Formula; Case; Theory; Remark; Segregation energy relative to the same defect in bulk Si (negative = favorable) [eV]
diffusion of the pair of substitutional As and a vacancy on Si sites along the Σ19 (331)[1-10] symmetric tilt grain boundary in diamond-cubic Si; charge 0; r²SCAN; not checked against measurements; -0.99